First-principles data

delta-tungsten mononitride by DFT-PBE → N(E) within ~0.2 eV of EF 0.530 states/eV per atom, avg. Fermi velocity vF 6.909 10⁵ m/s, GH 165.3 GPa, Hill-averaged Young's modulus 432.6 GPa, energy relative to wurtzite -3.68 meV per atom, νH 0.308; vs expt.: WN (phase not stated): Young's modulus = 390 GPa (single crystal)